Q: What does HSE06 give for Ga2SbP in P-4m2?
A: The static relative permittivity is 13.4.

Q: What does r2SCAN give for Br4 Cd1 Lu2 O2 in P-3m1?
A: The calculated band gap is 3.86 eV.

Q: What does r2SCAN give for Al1 Li1 Pt1 in F-43m?
A: The theoretical density is 7.62 g cm⁻³, the cohesion energy is 4.27 eV/atom and the density of states at the Fermi level is 0.321 per eV per atom.

Task: estimate the r2SCAN result for NaBaIrH6 in F-43m.
Answer: maximum electromechanical coupling coefficient k_t² 6.9 %, maximum longitudinal piezoelectric strain coefficient 22.5 pC/N, maximum longitudinal piezoelectric constant e_33 0.57 C/m2, max. clamped-film piezoelectric constant e31,f 0.68 C/m2, highest longitudinal piezoelectric g constant 221.6 mV m/N and maximum piezoelectric energy-harvesting FOM (e31,f)²/(ε_0ε_r) 5.2 GPa